compound, symmetry, case, lab value, functional, remark, result
zincblende SiGe, F4̄3m, "Sb_{Si}–P_{Si} complex, an ordered alloy", -, HSE, at or just beyond a band edge in HSE06, trap level E_t − E_v (+/0) 1.18 eV; donor ionization energy (+/0) -0.09 eV
GaSbP (24.4% P), F4̄3m, randomly mixed alloy, -, HSE, -, calculated band gap 1.03 eV
α-Si₃N₄, P31c, "Si_{N} defect, site 2a at 0 0 0.29", -, r2SCAN with HSE06 band edges, further charges may be stable, emission linewidth at room temperature for hole capture by the -1 charge state 0.63 eV
rhombohedral Cd1 S1, R3m, "(112̄0) slab, terminated by Cd1 S1 over Cd1 S1, from the bulk band edges", Cd1 S1 (phase not stated): ionisation energy = 7.26 eV (photothreshold), r2SCAN+rVV10, -, ionisation energy 6.32 eV
orthorhombic K2 Mn1 S2, Ibam, "(110) slab, terminated by K over S", -, r2SCAN+rVV10, -, mean of the two principal surface stresses (tension positive) 0.2 N/m
monoclinic Fe1 S1 Sb1, P2₁/c, F_{S} defect, -, r2SCAN with HSE06 band edges, further charges may be stable, number of unpaired electrons (q = +1) 0.00; number of unpaired electrons (q = 0) 1; number of unpaired electrons (q = -1) 2
Y₂Mo₀.₅Ti₁.₅O₇, Fd3̄m, randomly mixed alloy, -, r2SCAN+U, -, volume 11.9 A^3/atom
zircon (ZrSiO₄), -, Hᵢ–Y_{Zr} complex, -, HSE, -, pair binding energy (energy released on pairing) for Y_{Zr}⁻ + Hᵢ⁺ -> (Y_{Zr}–Hᵢ)⁰ 0.46 eV; pair binding energy (energy released on pairing) for Y_{Zr}⁻ + Hᵢ⁻ -> (Y_{Zr}–Hᵢ)²⁻ -0.23 eV